Calculations on Rh2AgIn in P4/mmm with r²SCAN yield a N(E) within ~0.2 eV of E_F of 0.890 states/eV per atom and an average v_F of 3.754 10⁵ m/s. With HSE06, we obtain for PtNiB2 in No. 31 (at the lattice parameters of CoNiB2) a N(E) within ~0.2 eV of E_F of 0.245 states/eV per atom. With SG4, we obtain for YOs2GeAs in No. 107 a N(E) within ~0.2 eV of E_F of 0.409 states/eV per atom. With HSE06, we obtain for germanium arsenide in No. 107 a N(E) within ~0.2 eV of E_F of 0.196 states/eV per atom and an average v_F of 16.67 10⁵ m/s. Calculations on RhPt3 in No. 123 with PBEsol yield a N(E) within ~0.2 eV of E_F of 1.798 states/eV per atom, an average v_F of 3.420 10⁵ m/s, a ħω_p (directional average) of 7.795 eV, an ab-plane unscreened plasma frequency of 7.985 eV, an intraband plasma frequency ω_p (E ∥ c) of 7.402 eV and a direction-averaged ρλ of 3.734 10⁻¹⁶ Ω m². Calculations on YNi4Ga in No. 65 with r2SCAN+rVV10 yield a N(E) within ~0.2 eV of E_F of 0.534 states/eV per atom. With PBEsol, we obtain for Al4Sb3Se in No. 25 a N(E) within ~0.2 eV of E_F of 0.305 states/eV per atom. Calculations on Ta3Hg in No. 223 with vdW-DF2 yield a N(E) within ~0.2 eV of E_F of 1.655 states/eV per atom. With HSE06, we obtain for Nb2CrZn in P4/mmm (on the lattice of Nb2MoZn) a N(E) within ~0.2 eV of E_F of 0.359 states/eV per atom and an average v_F of 4.239 10⁵ m/s. Calculations on tantalum diboride in No. 141 with optB88-vdW yield a N(E) within ~0.2 eV of E_F of 0.305 states/eV per atom. Calculations on GaGeSi6 in No. 146 with HSE06 yield a N(E) within ~0.2 eV of E_F of 0.154 states/eV per atom. Calculations on VRuO4 in No. 65 with r²SCAN (remark: doubtful: the cells may be in different spin or electronic states, so their differences needn't come from the stated change) yield a N(E) within ~0.2 eV of E_F of 0.562 states/eV per atom.